When the tetragonal YMnFeGe2 (100) surface [I-4m2] (thickness t = 3.9 Å) is calculated with r2SCAN+rVV10, the net magnetic moment μ is 1.2 μ_B/atom.
We ran PBEsol+U on the trigonal RbMgCrF6 (11-20) surface [P312] (thickness t = 10.5 Å) and found that its net magnetic moment μ is 0.3 μ_B/atom.